Computed values

HSE06 gives a neutral Ir vacancy in hexagonal BaIr2Ga9 [P6/mmm] (24-atom cell) an electronic density of states near the Fermi level (within about 0.4 eV) of 0.249 states/eV per atom.
r2SCAN gives a (001)-oriented film of Ir2NiGe4 (about 11 Å thick (on the ordered crystal's own axes), with Pt for the outermost Ir) an electronic density of states near the Fermi level (within about 0.2 eV) of 0.390 states/eV per atom.
r2SCAN gives a Cl dopant on an O site (2-fold site) in monoclinic nickel pyrovanadate [C2/m] (1 in 21) an a-axis length of 6.491 Å, a unit-cell parameter b of 8.470 Å, a c of 4.949 Å and a change in cell volume per atom of 2.987 %.
r2SCAN gives the (110) surface of CoNiCu [P4mm] (5.2 Å film) a calculated electronic band gap of 0.00 eV.